{"compound": "Zr₂V₄Zn₃N₃", "space_group": "#15", "method": "r²SCAN", "closest V–N contact distance [Å]": 1.96, "closest Zr–N contact distance [Å]": 2.27, "Zn–Zn nearest-neighbor distance [Å]": 2.58}